The reaction aniline → NHPh* + H* (by N-H scission, opening one of the surface's Si-O bonds) on amorphous SiO2 slab terminated by 4.1 F per nm² (1.45 nm² surface unit cell) was studied in r2SCAN+rVV10 (remark: one patch of a glass that a learned potential made; the slab has a lower form), where its product-state length of the newly formed H–O bond equals 0.98 Å and its product-state length of the newly formed N–Si bond equals 1.70 Å.
Within hybrid DFT (HSE06), substitutional B on the N site (B_N) in freestanding monolayer h-BN (remark: the conduction band edge is a weakly bound state; such values missed their lab check) is found to have a (+1/0) level's depth below the conduction band minimum of 5.84 eV and a (0/−1) level's depth below the conduction band minimum of 1.90 eV.
Within r2SCAN with semicore states, an O atom (bonded to 1 In and 3 Zn at 1.96 to 2.23 Å) in amorphous 1:3:6 indium-gallium-zinc oxide (pristine, quenched model 2) (remark: such values missed their lab check; a learned potential made the glass) is found to have an oxygen-17 quadrupolar coupling C_Q of -2.73 MHz.
Within hybrid DFT (HSE06), v_Zn–H_i in ZnO (lowest-energy structure taken separately for each charge) (remark: not checked against measurements) is found to have a change in charged-state formation energy at E_F = VBM, q = +1, hydrostatic ΔV/V = -1.5% of 73 meV, a change in charged-state formation energy at E_F = VBM, q = +1, hydrostatic ΔV/V = +1.5% of -94 meV, a strain-induced shift in formation energy under -2% in-plane biaxial strain on (001), q = +1, E_F = E_VBM of 151 meV, a strain-induced shift in formation energy under +2% in-plane biaxial strain on (001), q = +1, E_F = E_VBM of -225 meV, a change in defect formation energy at -1% strain under uniaxial stress along [100] for charge state +1, most favorable orientation, Fermi level at the VBM of 40 meV and a change in defect formation energy at +1% strain under uniaxial stress along [100] for charge state +1, most favorable orientation, Fermi level at the VBM of -14 meV.
Within DFT (r2SCAN), an O atom (bonded to 1 In and 3 Zn; 2.46 Å from the defect) at an O vacancy (charge +2; the missing O was bonded to 2 Ga and 3 Zn; nearest metals Zn at 2.1 Å, Ga at 2.2 Å, Zn at 2.4 Å, Zn at 2.4 Å and Ga at 2.8 Å) in a-InGaZnO4 (low density, 5.53 g/cc) (remark: such values missed their lab check; a learned potential made the glass; includes a lasting rearrangement of the glass) is found to have an oxygen-17 quadrupolar coupling C_Q of 2.62 MHz and an EFG tensor asymmetry of 0.49.
the reactant complex of the gas-phase reaction HfCpCl3 + Si(NH2)3 → HfCpCl2 + SiCl(NH2)3 (doublet; second reactant: a molecular model of a K centre, which is a threefold Si with an unpaired electron; surface modeled: silicon nitride) was studied in PW6B95-D3(BJ)//ωB97X-D3(BJ) (remark: not checked against measurements; strong spin-orbit coupling is left out), where its 298 K enthalpy referenced to the isolated reactants equals -117.2 kJ mol⁻¹.
Within transition-state theory on optB88-vdW//r2SCAN+rVV10, (dimethylamino)trimethylsilane adsorbed on Mo(110), with half a layer of O in threefold hollows (2×1) (1.12 nm² cell) (remark: not checked against measurements) is found to have an Arrhenius E_a for molecular desorption at 250 °C of 0.79 eV, a 150 °C rate constant for desorption as the intact molecule, as log10(k/s⁻¹) of 9.7, a 250 °C rate constant for desorption as the intact molecule, as log10(k/s⁻¹) of 11.5 and a 350 °C rate constant for desorption as the intact molecule, as log10(k/s⁻¹) of 12.7.
Within RPBE//r2SCAN+rVV10, the reaction OH(surface) + HF(g) → F(surface) + H2O(g) on anatase TiO2(001) with 4.7 terminal OH nm⁻², after F substitution of 1.6 OH nm⁻² (surface unit cell of 1.28 nm²) (remark: not checked against measurements; a rebuilt layer, which a real surface needn't reach) is found to have an average reaction energy from zero to this coverage of -0.56 eV and an average ΔE of reaction over the coverage range from 0.8 per nm² to the present coverage of -0.60 eV.
Within ωB97M-V/SMD//B3LYP-D4, Ge–O bond cleavage in GeF3-OSiH3 (a cluster model of SiGe oxide) by HF in aqueous solution (3 additional explicit water molecules, 1 M etchant, associative mechanism) (remark: this method missed its lab check; no saddle was found, so a constrained structure stands in for it) is found to have a ΔE‡_el (separated reactants → TS1, Ge-O bond formation) of -19.9 kJ mol⁻¹.
Cl on O's site next to interstitial H in monoclinic ZrO2 (P21/c) (charge 0, at a 3-fold site of O, C1 symmetry, local vibrational mode: the 3rd highest of 3) was studied in HSE06 at r2SCAN's lattice, where its harmonic wavenumber for a supercell of 72 lattice sites with single-k-point sampling equals 903 1/cm.
A W atom (bonded to 14 W at 2.70 to 3.25 Å; 3.1 Å into the electrode from the electrode's outer plane that the polarization points away from) in a stack of W(001)/Hf0.5Zr0.5O2/W(001) heterostructure with Hf0.5Zr0.5O2 in the orthorhombic phase was studied in r2SCAN ΔSCF (remark: atoms' shifts narrowly missed their lab check; one small model of the interface), where its W 4f7/2 BE (vs. E_F, calibrated to one measured line) equals 30.97 eV and its W 4f core-level shift relative to the mean binding energy inside the electrode equals 0.01 eV.
Within r2SCAN on r2SCAN+rVV10 geometries, a free-standing (010) slab of polar orthorhombic (Pca21) Hf0.5Zr0.5O2 with 6 cation layers (P along c, Hf and Zr ordered on alternate planes, 1 NH substituted for as many O per 27 Å² on each face) (remark: not checked against measurements; sensitive to the arrangement of H) is found to have an absolute value of the vacuum-level discontinuity across the film of 0.04 eV.
Within r2SCAN+rVV10, Pt (Fm-3m, cubic) is found to have an atomisation energy per atom of 6.11 eV/atom. Experimentally, Pt (Fm-3m) has a cohesive energy of 565.7 kJ/mol, or 5.863 eV per atom.
an interstitial O2 in amorphous InGaZnO_x (In:Ga:Zn = 2:1:2) (referenced to O2 gas with the Fermi level at the bottom of the conduction band, in the configuration beside a void that for defect charge 0 is triplet O2, one oxygen atom bonded to no metal and the other to zinc at 2.44 Å) was studied in DD-PBE0 (remark: a learned potential made the glass; not checked against measurements, and a related check on crystals missed; without dispersion; one site in one model; includes a lasting rearrangement of the glass), where its E_form, charge state -1 equals 0.00 eV and its E_form, charge state -2 equals -0.54 eV.
Within r2SCAN+rVV10 with PBEsol's Born charges and ε∞, a perovskite SrHfO3 supercell of 8 formula units with 1 Hf replaced by Mg and another 2 by Nb (lowest arrangement found, stress-free, space group P-1, pseudocubic axes a ≤ b ≤ c, single domain at 0 K and fixed strain) (remark: not checked against measurements) is found to have a dielectric constant along a between fields of ±1 MV/cm of 37.1, a P_ind along a at 1 MV/cm of 3.20 μC/cm² and an a-axis stored energy density U at 1 MV/cm of 1.59 J/cm³.
Within DFT (PBEsol), perovskite CaTiO3 with 2 Y for Ti and 1 O vacancy in 8 formula units (lowest arrangement found, stress-free, space group P1) (remark: not checked against measurements) is found to have a calculated electronic band gap of 3.2 eV.
Within DFT (PBEsol), the step running along the [011] direction on the (100) facet of TiN (Fm-3m, cubic) (unreconstructed monolayer-high step on vicinal (9 -1 1) with 13.4 Å wide terraces, second most favorable edge termination in PBEsol at the midpoint of the chemical potential range, 3-fold Ti as its least coordinated atom, N-deficient by 0.5 atoms per step repeat compared with bulk plus terraces, average for 5-fold coordinated Ti with a 2.53 Å bond cutoff) is found to have an outward displacement from the bulk position normal to the vicinal surface of -0.10 Å, a mean signed deviation of bond lengths from their bulk values of -1.1 % and a mean energy of the filled d states (E_F set to zero) of -3.46 eV.
Within ωB97X-D3(BJ), gaseous YF⁺ (doublet, cation of: yttrium monofluoride) is found to have a zero-point vibrational energy (ZPVE) of 0.044 eV and a harmonic frequency ω_e of 704 1/cm.
Within BEEF-vdW on rescaled rev-vdW-DF2 geometries, C in-diffusion at Si-terminated NiSi2(111) (2.0 × 10¹⁴ C atoms/cm², migration from the most favorable site no deeper than 2.58 Å to the most favorable one 2.58–5.16 Å deep) (remark: not checked against measurements) is found to have an overall ΔE‡ (no ZPE correction) of 0.94 eV.
the aqueous cleavage of the Si-N bond of Si(NHSiH3)2(NH2)-NH2 (a cluster model of silicon nitride) by water (3 further explicit waters, in pure water, associative path) was studied in LC-ωPBE-D3(BJ)/SMD//B3LYP-D4 (remark: this method missed its lab check; the change with temperature is unreliable; ωB97M-V's Si-N barriers are far below those from measured etch rates), where its log₁₀(k_TST/s⁻¹) per bond (pure H₂O, 80 °C) equals 0.1 and its log₁₀(k_TST/s⁻¹) per bond (pure H₂O, 160 °C) equals 0.9.
Within RPBE//rev-vdW-DF2, the reaction CH3NH* → CH3* + NH* on Si-terminated CoSi2(111) is found to have a transition-state energy relative to the adsorbed reactant of 2.41 eV.
Within LAK on r2SCAN geometries, an O atom (bonded to 2 In and 1 Zn; to 1 In, 1 Ga and 1 Zn without the defect; 2.45 Å from the defect) at an O vacancy holding two H (charge 0; as two H on metals; the missing O was bonded to 2 In, 1 Ga and 1 Zn; nearest metals In at 1.8 Å, Ga at 2.1 Å, Zn at 2.4 Å, In at 2.4 Å and In at 3.4 Å) in amorphous 2:3:1 indium-gallium-zinc oxide (remark: such values missed their lab check; a learned potential made the glass) is found to have an oxygen-17 quadrupolar coupling C_Q of 4.26 MHz.
the reaction Ru(cymene)(chd)* + O* → Ru(cyclo[C(C(CH3)2)CHCHC(CH3)CHCH])(chd)* + OH* on Ru(10-11) (chd: 1,3-cyclohexadiene, cymene: p-cymene) was studied in harmonic transition-state theory on r2SCAN+rVV10//rev-vdW-DF2 (remark: the same calculation in rev-vdW-DF2 missed its lab check on barriers), where its log10 k_fwd (s⁻¹ per site, unit coverages) at 200 °C equals -1.5, its log10 k_fwd (s⁻¹ per site, unit coverages) at 300 °C equals 1.0, its log10 k_fwd (s⁻¹ per site, unit coverages) at 400 °C equals 2.7 and its log10 k_b (s⁻¹ per site, unit coverages) at 300 °C equals -24.0.
Within B2GP-PLYP-D3(BJ)//ωB97X-D3(BJ), the gas-phase dissociation BOF2 → BF2 + O (remark: not checked against measurements) is found to have a D_0 of 5.61 eV.